HSE06 gives orthorhombic Ho2S4Zn (space group Pnma) (remark: 4f levels left out) a calculated band-gap energy of 3.33 eV.
r2SCAN gives orthorhombic AgAlPr (space group Imm2) (remark: 4f levels left out) a calculated band-gap energy of 0.00 eV.
r2SCAN predicts that orthorhombic CuMgSn3 (space group Cmmm) has a calculated band-gap energy of 0.00 eV.
HSE06 predicts that orthorhombic GaNOZn (space group Pca2_1) has a calculated band-gap energy of 2.71 eV.
HSEsol predicts that CdZn15Be16Te32 (space group I-4m2) has a calculated band-gap energy of 2.40 eV.
r2SCAN gives monoclinic Fe7Mn6 (space group Cm) a calculated band-gap energy of 0.00 eV.
r2SCAN+rVV10 predicts that triclinic HfO8Ti3 (space group P-1) has a calculated band-gap energy of 2.82 eV.
HSE06 gives CuMnInSe3 (space group C2221) a calculated band-gap energy of 1.49 eV.